Computed values

* Y2GeSiO7 in Cm, #8: PBEsol0 computed band gap 6.75 eV